First-principles data

interstitial-type O defect near the boundary of non-crystalline Al₂O₃ on non-crystalline In₃GaZn₂O₈, a-Al₂O₃, 2.2 Å from interface 1, neighbours 1 Al + 1 In + 1 O at q = +2, 2 Al + 1 In at q = -2 by HSE06 (remark: one site in one model; this method missed its lab check) -> Fermi contact coupling of 17O at the atom carrying the most spin, charge state +1 -54.7 MHz